First-principles data

Calculations on η-W₃Co₃C with DFT-r2SCAN yield an average volume per atom of 12.0 Å³/atom.
Calculations on the EuGa₃Nb₁₂O₃₅F (001) surface (P1, no. 1) with DFT-r2SCAN (remark: perhaps lowered by a distortion) yield a surface formation energy of 0.72 J/m².
Calculations on SnGe₄Si₃ (Amm2, no. 38) with r2SCAN+rVV10 yield a net spin moment of 0.00 μB per atom.
With DFT-r2SCAN, we obtain for a (111)-oriented surface of hafnium arsenide (Hf₅As₄) (Cmce, no. 64) an electron work function of 4.01 eV.
With r2SCAN+rVV10, we obtain for HgIn4Se3 (Pmn21) (remark: with most of the surface rearranged) an elongation of the equilibrium crystal habit of 1, a flatness of the Wulff polyhedron of 1.03, a Wulff-shape surface energy Σγ_hkl A_hkl/ΣA_hkl of 0.36 J/m², a 5 nm particle formation energy of -0.282 eV atom⁻¹ and a Wulff shape sphericity Ψ of 0.96.
Calculations on InSbS₃ (R3̄, no. 148) with r2SCAN+rVV10 yield a ρ of 4.53 g/cm^3 and an energy of cohesion of 3.39 eV atom⁻¹.
With DFT-HSE06, we obtain for CaZn(NH₂)₂F₂ (Cmcm, no. 63) an average volume per atom of 10.5 Å³/atom.
With G₀W₀@r2SCAN (with r2SCAN's spin-orbit coupling added), we obtain for MgCdSi₂As₄ (I4̄, no. 82) a theoretical direct QP gap (G₀W₀+SOC) of 2.04 eV and a theoretical Eg,dir − Eg (G0W0+SOC) of 0.02 eV.